DD-RSH-CAM with spin-orbit coupling run on orthorhombic Be5S2Se3 (space group No. 36) finished: theoretical bandgap difference (lowest direct − fundamental, DD-RSH-CAM) = 0.16 eV
PBE run on pyrite-type N2Si finished: volume = 7 Å³ per atom